Computed values

crystal & space group & case & theory & remark & result \\
\hline
Heusler Co2MnGa & - & - & PBEsol & - & volume 11 Å³/atom \\
ordered In0.375Ga0.625P & Amm2, no. 38 & neutral vacant phosphorus site (Va_P) (site 2 of 5), 32-atom cell & AM05 & doubtful: the moment doesn't fit the electron count, so bands are partly filled on this k-mesh & net spin moment of the cell 0.854 μB; largest spin moment on one atom 0.197 μB \\